Simulation summary

Crystal	Space group	Theory	Result
Ba3Sr5Ti8O24	P4/mmm	r²SCAN	conduction-band density-of-states effective mass 2.4 m_e; N_c at 300 K 9.6e+19 cm^-3; energy offset of the second conduction band from the first 0.00 eV; m_h 1.9 m_e; valence-band density-of-states effective mass 5.7 m_e; valence band effective density of states N_v at 300 K 3.4e+20 cm^-3
SrPt3In2	No. 191	r²SCAN	mean atomic volume 20.9 A^3/atom
Ca2Pd5Si3	No. 72	r²SCAN	plasma frequency ω_p 3.31 eV; v_F,rms 4.40 ×10⁵ m/s; bulk resistivity × electron mean free path 21.1 ×10⁻¹⁶ Ω m²; lowest Drude plasma frequency 2.41 eV; ω_p,max 4.29 eV; ρλ product along the best axis 13.2 ×10⁻¹⁶ Ω m²
Na2PbCdTe4	No. 82	r2SCAN+rVV10	mean atomic volume 37.9 A^3/atom
RhPd6Cu	No. 123	r²SCAN	colour parameter L* 88; CIELAB red-green coordinate a* 0.00; b* 4; C* (CIELAB color) 4
NiSnS	No. 29	r²SCAN	mean atomic volume 17.0 A^3/atom
FePO4	P21/c	r2SCAN+U	nearest-neighbour P–O distance 1.53 angstrom; nearest-neighbour Fe–O distance 1.86 angstrom
Ti8BiSb2	No. 12	r²SCAN	bulk modulus K 101 GPa